Computed values

Calculations on the Mo-Ir-Ni-Zn compound MoIrNiZn in I-4m2, tetragonal with GGA-PBEsol yield a near-Fermi-level density of states (DOS, window half-width ≈ 0.2 eV) of 0.772 states/eV per atom, an average electron speed at the Fermi level of 2.633 10⁵ m/s, a Hill-averaged shear modulus G_H of 75.67 GPa, an aggregate Young's modulus Y (VRH) of 206.5 GPa, an elastic stiffness constant C11 of 291.4 GPa and an elastic stiffness constant C12 of 230.9 GPa.
With vdW-DF2, we obtain for scandium palladium phosphide (ScPdP) in P-62m, hexagonal a near-Fermi-level density of states (DOS, window half-width ≈ 0.2 eV) of 0.178 states/eV per atom.
With WC, we obtain for Mn2FeAl in P4/mmm (on the lattice of Mn2FeGa) a near-Fermi-level density of states (DOS, window half-width ≈ 0.2 eV) of 0.807 states/eV per atom, an average electron speed at the Fermi level of 2.601 10⁵ m/s, a spin polarization ratio near the Fermi energy of 6.00 % and a largest local spin magnetic moment μ_spin of 1.887 Bohr magnetons.
With BLYP, we obtain for titanium zirconium silicide (TiZr2Si2) in P4/mbm, tetragonal a near-Fermi-level density of states (DOS, window half-width ≈ 0.2 eV) of 1.061 states/eV per atom.
Calculations on tantalum nickel arsenide (TaNi2As2) in P-3m1, trigonal (on the lattice of HfNi2As2) with r2SCAN meta-GGA yield a near-Fermi-level density of states (DOS, window half-width ≈ 0.2 eV) of 0.467 states/eV per atom, a direction-averaged Drude plasma frequency of 4.156 eV, a basal-plane Drude plasma energy ħω_p of 4.139 eV, a Drude plasma energy ħω_p along the c axis of 4.190 eV, a direction-averaged ρλ of 13.49 10⁻¹⁶ Ω m² and an in-plane ρλ product of 14.67 10⁻¹⁶ Ω m².
Calculations on Pb4CoCuAg2N2 in I4/mmm, tetragonal with HSE06 hybrid DFT yield a near-Fermi-level density of states (DOS, window half-width ≈ 0.2 eV) of 0.329 states/eV per atom.
Calculations on Ir2CuZn in P4mm (+1.5% uniaxial strain along [100]) with HSE06 hybrid DFT yield a near-Fermi-level density of states (DOS, window half-width ≈ 0.2 eV) of 0.477 states/eV per atom, an average electron speed at the Fermi level of 4.893 10⁵ m/s, an E(ε) − E(0) of 2.905 meV/atom and a uniaxial stress (+ tensile, − compressive) of 4.366 GPa.
Calculations on InGeTe in R-3m, rhombohedral (on the lattice of InSnTe) with rev-vdW-DF2 yield a near-Fermi-level density of states (DOS, window half-width ≈ 0.2 eV) of 0.088 states/eV per atom.
Calculations on tantalum tungsten carbide (Ta2W3C5) in Amm2, orthorhombic with vdW-DF3-opt1 yield a near-Fermi-level density of states (DOS, window half-width ≈ 0.2 eV) of 0.521 states/eV per atom.
Calculations on NiCo2SiGe in P-6m2, hexagonal (at 6 GPa) with r2SCAN meta-GGA yield a near-Fermi-level density of states (DOS, window half-width ≈ 0.2 eV) of 0.832 states/eV per atom, a direction-averaged Drude plasma frequency of 4.231 eV, a basal-plane Drude plasma energy ħω_p of 4.609 eV, a Drude plasma energy ħω_p along the c axis of 3.349 eV, a direction-averaged ρλ of 10.73 10⁻¹⁶ Ω m² and an in-plane ρλ product of 9.460 10⁻¹⁶ Ω m².
With r2SCAN meta-GGA, we obtain for Sc2Mn2CoNi3 in Fmmm a near-Fermi-level density of states (DOS, window half-width ≈ 0.2 eV) of 0.385 states/eV per atom, a spin polarization ratio near the Fermi energy of -31.54 % and a largest local spin magnetic moment μ_spin of 3.851 Bohr magnetons.
Calculations on the Mn-Pd-Ni compound MnPdNi2 in P4/mmm, tetragonal with HSE06 hybrid DFT (remark: doubtful: it relaxed to a cell whose proportions differ from the given one's by over 8%) yield a near-Fermi-level density of states (DOS, window half-width ≈ 0.2 eV) of 0.301 states/eV per atom, a spin polarization ratio near the Fermi energy of -9.92 % and a largest local spin magnetic moment μ_spin of 4.250 Bohr magnetons.
With TM, we obtain for the Nb-Ti-Mo compound Nb4Ti3Mo2 in P-3m1, trigonal a near-Fermi-level density of states (DOS, window half-width ≈ 0.2 eV) of 1.417 states/eV per atom.
Calculations on WRu3Cu2 in P4/mmm with r2SCAN meta-GGA yield a near-Fermi-level density of states (DOS, window half-width ≈ 0.2 eV) of 1.318 states/eV per atom, a direction-averaged Drude plasma frequency of 5.994 eV, a basal-plane Drude plasma energy ħω_p of 6.750 eV, a Drude plasma energy ħω_p along the c axis of 4.084 eV, a direction-averaged ρλ of 5.682 10⁻¹⁶ Ω m² and an in-plane ρλ product of 4.575 10⁻¹⁶ Ω m².
With GGA-PBEsol, we obtain for Sc3Cu3SiGe2 in P-62m, hexagonal a near-Fermi-level density of states (DOS, window half-width ≈ 0.2 eV) of 0.179 states/eV per atom, a Hill-averaged shear modulus G_H of 80.22 GPa, an aggregate Young's modulus Y (VRH) of 196.9 GPa, an elastic stiffness constant C11 of 209.3 GPa, an elastic stiffness constant C12 of 64.26 GPa and an elastic stiffness constant C13 of 80.06 GPa.
Calculations on the Sr-Zn-Ag compound SrZnAg in P-6m2, hexagonal (on the lattice of SrAuAg) with mBEEF yield a near-Fermi-level density of states (DOS, window half-width ≈ 0.2 eV) of 0.616 states/eV per atom.
Calculations on the Ti-Ru-Ir-Al compound TiRu2IrAl2 in Cmmm, orthorhombic with HSE06 hybrid DFT yield a near-Fermi-level density of states (DOS, window half-width ≈ 0.2 eV) of 0.218 states/eV per atom, a Hill-averaged shear modulus G_H of 136.3 GPa, an aggregate Young's modulus Y (VRH) of 344.4 GPa, a VRH Poisson's ratio of 0.264, a polycrystalline P-wave velocity of 6.474 km/s and a shear sound speed (polycrystalline) of 3.668 km/s.
Calculations on the Ti-Ta compound Ti3Ta in Cmcm, orthorhombic with GGA-PBEsol yield a near-Fermi-level density of states (DOS, window half-width ≈ 0.2 eV) of 1.175 states/eV per atom.
Calculations on Ca2LaS3 in P-3m1 with DFT-LDA yield a near-Fermi-level density of states (DOS, window half-width ≈ 0.2 eV) of 0.254 states/eV per atom.
With vdW-DF-cx, we obtain for the Ta-Nb-W-Mo compound Ta3NbW2Mo2 in Pmm2, orthorhombic a near-Fermi-level density of states (DOS, window half-width ≈ 0.2 eV) of 0.679 states/eV per atom.
With optB86b-vdW, we obtain for the Mg-Cu-Ga compound Mg4CuGa in I422, tetragonal a near-Fermi-level density of states (DOS, window half-width ≈ 0.2 eV) of 0.382 states/eV per atom.
Calculations on VRu2Si in Fm-3m with WC (remark: not the ground state) yield a near-Fermi-level density of states (DOS, window half-width ≈ 0.2 eV) of 0.815 states/eV per atom, an average electron speed at the Fermi level of 1.972 10⁵ m/s, a spin polarization ratio near the Fermi energy of 75.15 % and a largest local spin magnetic moment μ_spin of 0.818 Bohr magnetons.
Calculations on NiAs-type aluminium arsenide (+2% uniaxial strain along [0001], other dimensions held) with AM05 yield a near-Fermi-level density of states (DOS, window half-width ≈ 0.2 eV) of 0.230 states/eV per atom, an average electron speed at the Fermi level of 6.191 10⁵ m/s, an E(ε) − E(0) of 2.818 meV/atom and a uniaxial stress (+ tensile, − compressive) of 2.826 GPa.
With r²SCAN+rVV10, we obtain for Mo2GaC MAX phase in P63/mmc, hexagonal (+2% biaxial strain in the (0001) plane) a near-Fermi-level density of states (DOS, window half-width ≈ 0.2 eV) of 0.537 states/eV per atom, an E(ε) − E(0) of 6.670 meV/atom and a direction-averaged in-plane stress σ_ip (positive for tension) of 4.021 GPa.
With r2SCAN meta-GGA, we obtain for Sc4InB2S in P-6m2, hexagonal a near-Fermi-level density of states (DOS, window half-width ≈ 0.2 eV) of 0.640 states/eV per atom.
Calculations on MnFeAl in P4/nmm with GGA-PBEsol yield a near-Fermi-level density of states (DOS, window half-width ≈ 0.2 eV) of 0.992 states/eV per atom, a spin polarization ratio near the Fermi energy of 33.53 %, a Hill-averaged shear modulus G_H of 112.3 GPa, an aggregate Young's modulus Y (VRH) of 278.7 GPa, an elastic stiffness constant C11 of 293.7 GPa and an elastic stiffness constant C12 of 90.28 GPa.
With LAK, we obtain for FePd (iron palladium) in I41/amd, tetragonal (+1% biaxial strain in the (001) plane, other dimensions held) a near-Fermi-level density of states (DOS, window half-width ≈ 0.2 eV) of 0.865 states/eV per atom, an average electron speed at the Fermi level of 3.110 10⁵ m/s, a spin polarization ratio near the Fermi energy of -74.10 % and a largest local spin magnetic moment μ_spin of 3.313 Bohr magnetons. In the lab, unstrained FePd (CuAuI type, P4/mmm) shows an ordered moment of 2.85 μB (for Fe).
With DFT-LDA, we obtain for the La-Cu-Pb compound LaCuPb in P63mc, hexagonal (on the lattice of LaAgPb) a near-Fermi-level density of states (DOS, window half-width ≈ 0.2 eV) of 0.187 states/eV per atom.
With DFT-LDA, we obtain for Sc2S in I4/mmm a near-Fermi-level density of states (DOS, window half-width ≈ 0.2 eV) of 0.754 states/eV per atom.
Calculations on TiSnS2Se2 in Pm (at 4 GPa) with HSE06+D3(BJ) yield a near-Fermi-level density of states (DOS, window half-width ≈ 0.2 eV) of 0.090 states/eV per atom.
Calculations on VMn3Ga2C2 in P3m1 with OFR2 yield a near-Fermi-level density of states (DOS, window half-width ≈ 0.2 eV) of 0.515 states/eV per atom, a spin polarization ratio near the Fermi energy of -31.40 % and a largest local spin magnetic moment μ_spin of 2.478 Bohr magnetons.
Calculations on Zr4O2SbS in P-6m2, hexagonal with r²SCAN+SOC yield a near-Fermi-level density of states (DOS, window half-width ≈ 0.2 eV) of 0.485 states/eV per atom.